First-principles data

2H-YCuO2 (P63/mmc), Hg substituting for Cu, 1 in 8; mBEEF (remark: doubtful: it includes the strain energy of another functional's geometry); substitution energy E_sub: 2.02 eV
Al2MnWO8 (Cmmm, No. 65), (010) face, 9.7 Å thick film; AM05; ionisation energy: 6.49 eV
V18Cu2NiP3 (P3, No. 143); SevenNet-l3i5 (machine-learned potential) (remark: doubtful: it includes the strain energy of another functional's geometry); heat of formation: -0.33 eV atom⁻¹
CdHg7S3Te5 (P1, No. 1); HSE06; calculated HOMO-LUMO gap: 0.000 eV
Au5Ag2Cu (C2/m, No. 12), neutral Au vacancy (next to 8 Au and 4 Cu), 32-atom simulation cell, with respect to the elemental phases; r²SCAN+SOC (remark: doubtful: it includes the strain energy of another functional's geometry); ΔEf: 0.61 eV
NiIn5 (I4/mcm, No. 140); LDA; D(E) averaged from about 0.4 eV below to about 0.4 eV above EF: 0.359 states/eV per atom
Zn12Sb5As3O24 (P1); TM; harmonic average of the effective mass of holes over crystal directions: 2.707 m_0
TaRuNi4 (F-43m), neutral Ni vacancy, 24-atom cell; r2SCAN; mean outward displacement of first-shell atoms from the defect site: -0.090 Å; largest displacement of a host atom: 0.109 Å
AuSb (Pnma, No. 62); MS-PBEl (remark: doubtful: it includes the strain energy of another functional's geometry); heat of formation: -0.12 eV atom⁻¹
TaW3S4Se4 (Cm, No. 8); r²SCAN+D3(BJ); D(E) averaged from about 0.4 eV below to about 0.4 eV above EF: 0.251 states/eV per atom
BaNi2Ge (R-3m); r²SCAN+rVV10; heat of formation: -0.38 eV atom⁻¹
Ba3Sr2Pd (Immm, No. 71), substitutional In on the Pd site, doped with 16.7% indium; HSE06; D(E) averaged from about 0.4 eV below to about 0.4 eV above EF: 0.942 states/eV per atom
Rb4SSe (P4/mmm), (101) surface, 13.5 Å film; HISS; calculated band gap: 2.82 eV
Pb4SnSSe4 (R3m, No. 160), (11-20) face, 4.3 Å thick film; rev-vdW-DF2; E_vac − E_CBM: 3.50 eV
ZrTa7C4 (P3m1, No. 156); MACE-MPA-0 (machine-learned potential); GH: 104.1 GPa; E_VRH: 275.4 GPa; frequency of the highest optical mode at Γ in the computed cell: 621.8 1/cm; energy of mixing ΔE_mix (reference states: Ta2C and Zr2C, both in space group P-3m1): 15.56 meV atom⁻¹; νH: 0.323; polycrystalline longitudinal sound velocity: 5.372 km s⁻¹
Ca6AuZn5 (C2/m), Al substituting for Zn (next to 8 Ca), 1 in 15; HSE06 (remark: doubtful: it includes the strain energy of another functional's geometry); substitution energy E_sub: -0.08 eV
MgLi2SiSTe3 (Cm, No. 8); HSE06; calculated band gap: 2.15 eV
Hf2Fe3Sn (P6_3/mmc, No. 194), neutral Fe vacancy, 36-atom supercell; PBEsol; D(E) averaged from about 0.4 eV below to about 0.4 eV above EF: 0.744 states/eV per atom; DOS spin polarization near EF: -9.81 %; largest single-site spin moment (m_max): 1.744 μB
indium niobate (P2/c, No. 13), substitutional Na on the In site, site fraction 1/4; r2SCAN; largest single-site spin moment (m_max): 0.438 μB
cobalt chromate (Cmcm, No. 63), (110) face, 4.5 Å thick film; r2SCAN; largest single-site spin moment (m_max): 2.612 μB
MgLa3AlS7 (P6_3, No. 173), substitutional Se on the S site (site 3 of 3), site fraction 1/14; r²SCAN+rVV10; calculated widest band gap in the vicinity of the Fermi level: 2.735 eV; calculated HOMO-LUMO gap: 2.735 eV
IrCo (P-3m1, No. 164), (10-11) face, 8.8 Å thick film; r2SCAN; total magnetic moment per atom: 1.15 Bohr magnetons per atom
Pt7Sn (Fm-3m, No. 225); PBEsol; D(E) averaged from about 0.4 eV below to about 0.4 eV above EF: 0.972 states/eV per atom
TaNbCr2Mo8 (C2/m, No. 12); PBEsol; D(E) averaged from about 0.4 eV below to about 0.4 eV above EF: 0.612 states/eV per atom; GH: 113.9 GPa; E_VRH: 298.2 GPa; frequency of the highest optical mode at Γ in the computed cell: 288.0 1/cm; energy of mixing ΔE_mix (reference states: NbCrMo4 and TaCrMo4, both in space group Cmmm): -0.023 meV atom⁻¹; νH: 0.308
SrAg3Ga2 (C2/m), (110) surface, 8.2 Å film; r²SCAN+SOC; D(E) averaged from about 0.2 eV below to about 0.2 eV above EF: 0.515 states/eV per atom
Au5Ag5Al2 (C2/m, No. 12), substitutional Hg on the Al site, site fraction 1/6; HSE06; D(E) averaged from about 0.4 eV below to about 0.4 eV above EF: 0.237 states/eV per atom
NbMo4Pt2Cu (P-4m2, No. 115), substitutional Ag on the Cu site, site fraction 1/4; r2SCAN; substitution energy E_sub: 0.88 eV
NdNi2Sb2 (P4/nmm, No. 129), (100) face, 4.4 Å thick film; PBEsol; surface energy γ: 0.84 J m⁻²
MoVPt2Se8 (P2, No. 3), sheet, layer count 2; vdW-DF-cx; D(E) averaged from about 0.2 eV below to about 0.2 eV above EF: 0.222 states/eV per atom; DOS spin polarization near EF: -9.72 %; largest single-site spin moment (m_max): 0.475 μB
La3Bi7, (010) film, with a thickness of about 13 Å; PBEsol; workfunction: 3.51 eV
CeAgPb (P6_3mc, No. 186); SCAN+rVV10; calculated band gap: 0.00 eV
Ni2AgSn4 (R-3m, No. 166), substitutional Pt on the Ni site, site fraction 1/8; PBEsol; substitution energy E_sub: -0.59 eV